DFT results

RuCoGa2 in Fm-3m by LDA -> heat of formation -0.34 eV per atom
AgCuS in Pnma by r2SCAN -> heat of formation -0.19 eV per atom
zirconium chromium molybdenum phosphide ZrCr₅MoP₄ in Amm2 by AM05 (remark: doubtful: it includes the strain energy of another functional's geometry) -> heat of formation -0.66 eV per atom
Ga₅P₃Sb₂ in Imm2 by MS-B86bl (remark: doubtful: it includes the strain energy of another functional's geometry) -> heat of formation -0.25 eV per atom
intermetallic Ti₂NbCo in P4/mmm by PBEsol -> heat of formation -0.19 eV per atom
iron selenide Fe₉Se₈ in Fm-3m by PBEsol (remark: doubtful) -> heat of formation -0.22 eV per atom
gallium telluride Ga₂Te₅ in Cmc2₁, ultrathin sheet, 1L by PET-OMat-S+D3(BJ) (machine-learned potential) -> heat of formation -0.10 eV per atom
Sc₅GeS₄ in I4/m by PBEsol -> heat of formation -1.81 eV per atom
Hf₂TiS₄Se₂ in P-3m1 by HSE06+D3(BJ) -> heat of formation -1.62 eV per atom
intermetallic MoMn₂Al in Fm-3m by LDA (remark: doubtful: it includes the strain energy of another functional's geometry) -> heat of formation 0.08 eV per atom
Ta2MoWS8 in Pmm2 by LDA -> heat of formation -1.15 eV per atom
vanadium hafnium tantalum carbide VHfTaC₃ in I4mm by SOGGA (remark: doubtful: it includes the strain energy of another functional's geometry) -> heat of formation -0.64 eV per atom
zirconium manganese antimonide Zr₅MnSb₂ in I4/mcm by MS-PBEl (remark: doubtful: it includes the strain energy of another functional's geometry) -> heat of formation -0.57 eV per atom
calcium lead tin oxide CaPbSn₂O₆ in Amm2 by HSE06 -> heat of formation -1.76 eV per atom
Bi₂In₂Te₅S in Pm by HSE06+D3(BJ) -> heat of formation -0.34 eV per atom
indium gallium aluminum sulfide InGaAl₂S₆ in R3 by LDA -> heat of formation -0.96 eV per atom
MnNiGe in Pnma by r2SCAN -> heat of formation -0.33 eV per atom
intermetallic Co₃Zn in P-6m2 by HSE06 -> heat of formation -0.05 eV per atom
InGa₂As₂Sb in Cm by optPBE-vdW (remark: doubtful: it includes the strain energy of another functional's geometry) -> heat of formation -0.22 eV per atom
magnesium cobalt rhodium silicide Mg₄CoRh₃Si₂ in Amm2 by MACE-MPA-0 (machine-learned potential) -> heat of formation -0.54 eV per atom
CaAg2In in P63/mmc by PBEsol -> heat of formation -0.32 eV per atom
PdAs₂O₆ in P-31m by MACE-MPA-0 (machine-learned potential) -> heat of formation -1.08 eV per atom
HfZrS2Se2 in P21/m, sheet, 1 layer by PET-OMat-S+D3(BJ) (machine-learned potential) -> heat of formation -1.41 eV per atom
Y₄Os₂Ni₂SiGe₇ in Cm by PBEsol -> heat of formation -0.64 eV per atom
magnesium cadmium zinc telluride MgCdZn₃Te₅ in Imm2 by MS2 (remark: doubtful: it includes the strain energy of another functional's geometry) -> heat of formation -0.49 eV per atom
lanthanum scandium platinum germanide LaScPt₂Ge₂ in P-3m1 by PET-OMAD-S (machine-learned potential) -> heat of formation -1.14 eV per atom
intermetallic TiV₂Sn in P4₂/mmc by r2SCAN -> heat of formation -0.14 eV per atom
Sn₂Te₂Se in R-3m, ultrathin sheet, 1L by optB86b-vdW (remark: doubtful: it includes the strain energy of another functional's geometry) -> heat of formation -0.21 eV per atom
lanthanum cobalt palladium antimonide LaCoPdSb₂ in P4/nmm by r2SCAN+rVV10 -> heat of formation -0.79 eV per atom
Pb₃Hg₃SeTeS₄ in Cm by PBEsol -> heat of formation -0.22 eV per atom
hafnium tin selenide Hf₂Sn₃Se₁₀ in C2/m, ultrathin sheet, 1L by MACE-MPA-0 (machine-learned potential) (remark: doubtful: it includes the strain energy of another functional's geometry) -> heat of formation -0.72 eV per atom
Pb₄Cd₃SeTe₆ in C2/m by SevenNet-0 (machine-learned potential) -> heat of formation -0.41 eV per atom